{"formula": "K1 P3 Zn4", "sg": "R-3m", "xc": "DFT (r2SCAN)", "hull distance [meV/atom]": 0.0, "crystal binding energy relative to isolated atoms [eV per atom]": 2.52, "volumetric mass density [g/cm^3]": 4.10}
{"formula": "Ba2 F18 Ni7", "sg": "P-1", "xc": "r²SCAN+U", "dNN(Ni–F) [Å]": 1.95, "dNN(Ba–F) [Å]": 2.72}